When the Ta_{Zr} defect in trigonal CN2Nb2Zr in P-3m1 (1 in 4) is calculated with PET-OMat-S (machine-learned potential), the energy of substitution is 1.79 eV.